Task: estimate the r2SCAN meta-GGA result for the (221) CsCl-type LuIr surface.
Answer: γ<sub>surf</sub> 2.01 J/m^2